First-principles data

r2SCAN meta-GGA predicts that the Ca_Zr–Cl_O complex in monoclinic ZrO2 (charge -1, on the O site with 3 Zr at 2.05 to 2.16 Å) (remark: such values missed their lab check, which had only other elements) has an initial-state shift in Zr 3d core-electron binding energy (ΔCEBE) from its perfect-crystal value, for a single atom 2.8 Å from the defect center of -0.17 eV, an initial-state shift in Zr 3d core-electron binding energy (ΔCEBE) from its perfect-crystal value, for a single atom 2.9 Å from the defect center of -0.07 eV, an initial-state shift in Zr 3d core-electron binding energy (ΔCEBE) from its perfect-crystal value, for a single atom 4.0 Å from the defect center of -0.34 eV and an initial-state shift in Zr 3d core-electron binding energy (ΔCEBE) from its perfect-crystal value, for a single atom 4.2 Å from the defect center of -0.32 eV.